Simulation summary

Formula  System  Theory  Remark  Result
hydroxylated m-ZrO2(-111) surface (4.5 bridging OH/nm²)  reaction MoCl5 → MoCl4* + Cl* at a full inhibitor layer of bis(dimethylamino)dimethylsilane (bound by SiMe2(NMe2)2 + H* → SiC4H12N* + C2H7N; 2.3 per nm²), less one molecule per cell,, surface cell area 1.33 nm²  r2SCAN+rVV10  not checked against measurements; from a constrained structure, not a true saddle  transition-state energy (relative to the separated reactants) -2.69 eV; activation barrier (from the adsorbed state) 0.90 eV; shift of the transition-state energy by the inhibitor (inhibited less uninhibited surface, each at its best site) 0.25 eV
B1-phase Al0.75Sc0.25N with Gd occupying 12.5% of cation sites  fully relaxed Al30Sc12Gd6N48 supercell, one special quasi-random structure  r2SCAN  the same calculation in r2SCAN+rVV10 missed its lab check  energy relative to the wurtzite phase 253.0 meV per formula unit
amorphous In2O3 (a-In2O3)  O atom (bonded to 3 In; 3.45 Å from the defect) at an O vacancy (charge +2; the missing O was bonded to 4 In; nearest metals In at 2.5 Å, In at 2.6 Å, In at 2.6 Å, In at 2.8 Å and In at 3.3 Å)  r2SCAN  such values missed their lab check; a learned potential made the glass  quadrupole coupling C_Q of ¹⁷O 3.42 MHz; field-gradient asymmetry η 0.70
a-InGaZnO4 at a low density of 5.24 g/cm³  In atom (bonded to 6 O; 2.69 Å from the defect) at an O vacancy (charge +2; the missing O was bonded to 1 In and 2 Ga; nearest metals Ga at 1.9 Å, Ga at 2.2 Å, In at 2.7 Å, Ga at 3.2 Å and Zn at 3.5 Å)  LAK on r2SCAN geometries  such values missed their lab check, which had only other elements; a learned potential made the glass  quadrupole coupling C_Q of ¹¹⁵In 312 MHz
dissociation of adsorbed SiCl2F into SiCl2* and F* on Si-terminated TaSi2(10-12)  -  RPBE//rev-vdW-DF2  not checked against measurements  reaction energy (each species adsorbed separately) 0.17 eV
α-cristobalite SiO2(101) surface with 4.9 single silanol groups/nm²  reaction O-Si(OEt)3* + H → O-Si(OEt)2(OCHMe)* + H2 (hydrogen abstraction by a radical; following O-H* + Si(OEt)4 → O-Si(OEt)3* + EtOH; the grafted Si is bonded to one O of the surface), cell area 1.63 nm²  r2SCAN+rVV10  -  highest occupied level of the slab (after the step, with any gaseous product gone, relative to vacuum) -4.49 eV; lowest unoccupied level of the slab (after the step, with any gaseous product gone, relative to vacuum) -1.42 eV; change in the cell's outward dipole (after the step, with any gaseous product gone, from the surface before the step) -0.13 e Å
adsorbed CH3NH on the Si-terminated (011) surface of MnP-type RhSi (axis convention b < a < c)  -  r2SCAN+rVV10//rev-vdW-DF2  the same calculation in rev-vdW-DF2 missed its lab check  formation energy (against CH4(g), NH3(g) and H2(g)) -0.01 eV
amorphous indium zinc oxide with an atomic In:Zn ratio of 1:3  O atom (neighbours Zn at 2.02 Å (which has 4 O), Zn at 2.04 Å (4 O), In at 2.13 Å (5 O), In at 2.57 Å (6 O), In at 2.62 Å (5 O); 1.77 Å from the defect) at an O vacancy (charge +2; the missing O was bonded to 3 In and 1 Zn; nearest metals In at 2.0 Å, In at 2.2 Å, In at 2.6 Å, Zn at 2.8 Å and Zn at 2.9 Å), 1 eV broadening, energies calibrated against the measured ZnO peak  r2SCAN with half a core hole  such values missed their lab check; a learned potential made the glass; includes a lasting rearrangement of the glass  onset of the O K-edge absorption (where the cross-section reaches 0.25 Mb) 530.92 eV; centroid of the O K-edge absorption (over 528 to 548 eV) 538.44 eV; peak energy of the O K-edge absorption (1st of 4 peaks) 532.7 eV; peak energy of the O K-edge absorption (2nd of 4 peaks) 537.3 eV; peak energy of the O K-edge absorption (3rd of 4 peaks) 543.7 eV; peak energy of the O K-edge absorption (4th of 4 peaks) 546.8 eV